First-principles data

rVV10 predicts that C4H10Se in P21 (4 GPa) has a mean electron mass of 0.98 m_e.
DFT (PBEsol) gives ordered Sn0.5Ge2Si0.5N4 in Pm (under +3.6% shear between [100] and [010]) a mean electron mass of 0.26 m_e.
mBJ gives Ge4SSe3 in Pm (-1% uniaxial strain along [010]) (remark: doubtful) a mean electron mass of 0.29 m_e.
r2SCAN+rVV10 predicts that CoCsS2 in R3m (same cell size and shape as CsIrS2) has a mean electron mass of 0.65 m_e.
hybrid DFT (HSE06) predicts that Ca3SeTe2 in P-3m1 (same cell size and shape as Ca3STe2) has a mean electron mass of 0.34 m_e.
DFT (r2SCAN) gives Sr3NbN3 in Cmcm a mean electron mass of 0.80 m_e.
r2SCAN+rVV10 predicts that C22H24S2 in P-1 has a mean electron mass of 3.29 m_e.
PBEsol+D3 gives C5H5BrClN in Pca21 (0.5 GPa) a mean electron mass of 4.28 m_e.
TASK predicts that GaSeF in P63mc has a mean electron mass of 0.11 m_e.
DFT (PBEsol) gives Hf2N2Se in P63/mmc (biaxially strained by +1.6% in the (0001) plane, cell otherwise fixed) a mean electron mass of 0.43 m_e.
AK13 gives Al5PAs3Sb in C222 (C2 order with 40% unlike pairs) a mean electron mass of 0.40 m_e.
DFT (PBEsol) gives Pb2CaTe3 in P-3m1 a mean electron mass of 0.16 m_e.
DFT (PBEsol) predicts that SnIn2BaO6 in R-3 has a mean electron mass of 0.34 m_e.
r2SCAN-L gives ordered WAl0.5In0.5S4 in Cm a mean electron mass of 0.90 m_e.
DFT (r2SCAN) predicts that Bi3AsS2Te4 in R3m has a mean electron mass of 0.22 m_e.
DFT (r2SCAN) gives ordered Sr0.5Ca0.5SnO3 in P4/mmm a mean electron mass of 0.24 m_e.
rVV10 gives C27H22N2O in P-1 (3 GPa) (remark: doubtful) a mean electron mass of 2.09 m_e.
r2SCAN+D3(BJ)-ATM predicts that C6HF5O in Cc has a mean electron mass of 0.65 m_e.
DFT (r2SCAN) predicts that LaZrNO2 in Pmma (on the lattice of LaTiNO2) has a mean electron mass of 0.50 m_e.
TASK gives C6H6S6 in P21/c (6 GPa) a mean electron mass of 1.39 m_e.
vdW-DF-cx predicts that ordered Cs0.5K0.5Te0.5Se0.5 in P3m1 has a mean electron mass of 0.31 m_e.
GLLB-SC predicts that defect chalcopyrite Al2CdTe4 has a mean electron mass of 0.21 m_e.
DFT (LDA) gives RbScS2 in P63/mmc (on the lattice of CsScS2) a mean electron mass of 0.62 m_e.
r2SCAN+rVV10 predicts that Cu3K2RbP2 in R-3m (+2.25% [11-20] uniaxial strain, lateral dimensions fixed) (remark: doubtful) has a mean electron mass of 0.40 m_e.
rVV10 predicts that CH4P2O in P-421m (3 GPa) has a mean electron mass of 1.00 m_e.
r2SCAN+D3(BJ) gives SOCl2 (thionyl chloride) in P21/c (2 GPa) (remark: doubtful) a mean electron mass of 2.24 m_e.
TASK predicts that SrMoS4 in I41/amd (+3% biaxial strain in the (001) plane) has a mean electron mass of 0.81 m_e.
MS0 predicts that Cs2NiBrCl5 in I4mm (remark: doubtful: the cell may not be fully relaxed) has a mean electron mass of 1.33 m_e.
hybrid DFT (HSE06) predicts that CsSbF4 (cesium tetrafluoroantimonate(III)) in C2 has a mean electron mass of 1.23 m_e.
DFT (PBEsol) predicts that CdI3 in C2 (+1.6% biaxial strain in the (100) plane) (remark: doubtful) has a mean electron mass of 0.69 m_e.
r2SCAN+rVV10 predicts that C28H24N2O4S4 in P-1 (1 GPa) has a mean electron mass of 1.83 m_e.
DFT (PBEsol) predicts that BaSrCl4 in P4/mmm (remark: doubtful) has a mean electron mass of 0.52 m_e.